r²SCAN run on CaPb₃Te₄ [Cmmm] finished: enthalpy of formation = -0.85 eV per atom